First-principles data

[DFT-PBEsol] Y3CuSi2Al3 [P-62m, #189]: frequency of the lowest Γ-point optical mode (negative values denote imaginary frequencies) = 125.2 cm⁻¹, phonon contribution to the basal-plane electrical resistivity at 300 K = 31.88 uOhm cm, 300 K lattice-scattering resistivity along c = 50.99 uOhm cm, electron-phonon coupling constant λ = 0.397, electronic MFP λe (T = 300 K) = 5.939 nm
[DFT-r2SCAN] K2AlGaS4 [C2]: calculated bandgap energy = 3.82 eV
[PET-OMAD-S (machine-learned potential)] NaCu3Se2 [P-3m1, #164]: cell volume per atom = 21.8 A^3/atom
[DFT-PBEsol] Hf2Ir [I4/mmm, #139]: bulk modulus = 175 GPa
[HSE06+D3(BJ)] ordered TiS0.5Se1.5 [Pm, #6]: cell volume per atom = 19.7 A^3/atom
[DFT-r2SCAN] YPb2NbO6 [C2/m, #12]: formation enthalpy = -2.51 eV/atom
[DFT-r2SCAN] NaZnSH [R-3m, #166]: frequency of the lowest Γ-point optical mode (negative values denote imaginary frequencies) = 62.58 cm⁻¹, ε∞ (isotropic average) = 4.117, long-wavelength index of refraction (isotropic average) = 2.029, birefringence Δn (ne − no) = -0.181
[PET-OMat-S (machine-learned potential)] BaMgZrSe4 [P4/nbm, #125], +2.4% (001) biaxial strain (remark: without LO-TO splitting): maximum zone-center phonon frequency (no LO-TO splitting) = 323 cm⁻¹
[DFT-PBEsol] Al3As2Sb [P3m1]: calculated bandgap energy = 0.65 eV
[r2SCAN+D3(BJ)-ATM] HfZrZnIn [I4/mmm, #139], under 10 GPa pressure: cell volume per atom = 18.1 A^3/atom
[HSE06+D3(BJ)] HfSn2S4Se2 [Cm, #8]: calculated bandgap energy = 1.11 eV
[SevenNet-0 (machine-learned potential)] SrCaZnGa [F-43m, #216]: G_VRH = 13.70 GPa, E_VRH = 36.00 GPa, C11 = 49.43 GPa, C12 = 23.69 GPa, C44 = 14.28 GPa, ν_VRH = 0.314
[DFT (LDA)] CsHO [Cmc21, #36], +3% (001) biaxial strain: calculated bandgap energy = 3.65 eV
[SevenNet-0 (machine-learned potential)] As2O2Se [I4/mmm, #139] (remark: without LO-TO splitting): maximum zone-center phonon frequency (no LO-TO splitting) = 479 cm⁻¹
[PET-OMAD-S (machine-learned potential)] AuCuAl2O4 [P-6m2], at 4 GPa (remark: without LO-TO splitting): maximum zone-center phonon frequency (no LO-TO splitting) = 782 cm⁻¹
[DFT-r2SCAN] MoSi [P213, #198], at the lattice parameters of VSi: frequency of the lowest Γ-point optical mode (negative values denote imaginary frequencies) = 142.3 cm⁻¹